Computed values

neutral Si atom interacting with a neutral Kr atom in vacuum, lowest electronic state found, spin-unrestricted | scalar-relativistic r2SCAN (remark: spin-contaminated, so the true ground state's may differ) | number of unpaired electrons (nα − nβ) at r = 0.7 Å: 0.00
ZnInGaO4 (R3m), Si on In's site | r2SCAN | Bader charge of the Si atom in charge state +1: 3.27 e
V_O in TiN(001)/a-Ta2O5/TiN(001) with 5.2×10¹⁴ cm⁻² extra O, 6.2 Å from the electrode's outer plane at interface 1, in the amorphous Ta2O5, at a site bonded to 3 Ta, 8.6×10¹³ per cm² | LAK (remark: one site in one model) | formal charge state of the defect at the electrode's EF: 2 e | Bader electrons gained by the electrode from the defect: 0.60
gaseous Rh(hfac)(CO)⁺, doublet, cation of: carbonyl(hexafluoroacetylacetonato)rhodium | ωB97X-D3(BJ) | shortest central atom–ligand distance d(Rh–O): 1.941 Å | maximum centre-to-ligand Rh–O distance: 1.952 Å | distance between the central Rh atom and a coordinating C atom: 2.003 Å | smallest C–Rh–O valence angle: 88 ° | maximum bond angle θ(C-Rh-O): 178 ° | θ_O-Rh-O: 94 °
Pd2 Si1 (P-62m), (10-11) surface plane, outer planes as cut: Si/PdSi/Si/Pd at depths of 0.0/0.5/1.0/1.2 Å | RPBE//rev-vdW-DF2 (remark: not checked against measurements) | E_surf (at mid-range chemical potentials): 1.2 J/m2
gaseous Mo(NtBu)2Br⁻, singlet, anion of: bromobis(tert-butylimido)molybdenum | ωB97X-D3(BJ) | vibrational zero-point energy: 6.903 eV
O2 Zr1 (P4_2/nmc), platinum replacing zirconium (Pt_Zr), in the growth that favours it most, with chemical potentials relative to the elements of 0 eV for Pt and -8.96 eV for Zr | r2SCAN with HSE06 band edges (remark: an unsure finite-size correction; not checked against measurements) | charge-state +6 formation energy (EF at the VB maximum): -4.88 eV
the gas-phase dissociation NiBr(NH2)⁺ → NiBr + NH2⁺ | ωB97M-V//ωB97X-D3(BJ) (remark: not checked against measurements; a ground state's spin is unsure; spin-contaminated) | reaction energy for dissociation at 0 K: 4.66 eV
AlN (10-10) face with all top aluminum sites singly occupied by NH2 and all top nitrogen sites singly occupied by hydrogen, surface Al atom (bonded to 4 N; 2.7 Å below the surface's top heavy atom; one of 6 alike) | HSE06 ΔSCF on r2SCAN+rVV10 geometries (remark: its lab check passed, but had no case like this) | Al 2p3/2 binding energy shift relative to the substrate peak: 0.15 eV
covellite CuS (P63/mmc), r2SCAN structure | LAK + Boltzmann transport with a constant relaxation time (remark: the same calculation in r2SCAN missed its lab check on Hall coefficients for a constant mean free path; so anisotropic that a polycrystal's value can lie far from the mean) | ordinary low-field Hall coefficient RH for B ∥ a at 295 K (negative for electrons): 4.02 ×10⁻¹⁰ m³/C | ordinary Hall coefficient R0 in the low-field limit (T = 295 K, H ∥ c, negative for electrons): 6.59 ×10⁻¹⁰ m³/C | ordinary ⟨RH⟩ (295 K, B → 0, orientation average): 4.88 ×10⁻¹⁰ m³/C
bare Ru(0001), C atom (bonded to H, O and 2 C) of intact adsorbed AlMe2(OiPr), coverage 0.99 per nm² | PBEsol ΔSCF on r2SCAN+rVV10 geometries (remark: its lab check passed, but had no case like this; at best metastable, as a reacted form is lower) | C 1s core-level binding energy (CLBE, Fermi-level reference, aligned to one measured peak): 286.06 eV
an isolated pair of neutral Sb and W atoms, lowest electronic state found | scalar-relativistic r2SCAN | HOMO energy at 1.5 Å: -4.50 eV | HOMO energy at 1.6 Å: -4.50 eV | HOMO energy at 1.8 Å: -4.93 eV | HOMO energy at 2 Å: -4.98 eV | HOMO energy at 2.2 Å: -5.02 eV | HOMO energy at 2.4 Å: -5.09 eV
the gas-phase reaction Al(CH3CH(CH2)CH3)2(acac) → Al(CH3CH(CH2)CH3)(acac)(CH3) + CH3CHCH2, acac: acetylacetonate | PBE0-D3(BJ) (remark: not checked against measurements) | enthalpy of reaction at 298 K: 89.0 kJ/mol | ΔrS(298 K, 1 bar): 203 J/(mol K)
N substituting for O at a (011)-oriented head-to-tail 90° domain wall in ferroelectric orthorhombic HfO2 (Pca21), a twin that exchanges b and c, by the operation (a,c,b), charge -1, defect at (0.25, 0.75, 0.25) of the non-polar parent's cell, O site 3-fold in one domain and 4-fold in the other, one defect per 74 Å² of wall | r2SCAN+rVV10 (remark: not checked against measurements; the periodic cell distorts the wall's potential step; uncorrected for its images' field, which can attract the wall) | absolute value of the defect energy difference between the two domains: 0.355 eV
TiI4* + AlI3* -> AlI4* + TiI3* on Al-terminated Al3Ti (110) | RPBE//rev-vdW-DF2 (remark: this method puts whole depositions too far uphill; a pose with a barely broken bond is lower) | reaction energy with each species adsorbed separately: 0.64 eV
AlN (wurtzite), La content 16.7% of cation sites, (0001) film at +3% biaxial strain, one quasi-random Al40La8N48 cell, lowest unconstrained path found for polarization reversal in 48 formula units | HSE06 on r2SCAN+rVV10 geometries (remark: not checked against measurements) | ΔEsw (switching barrier): 33.1 meV per formula unit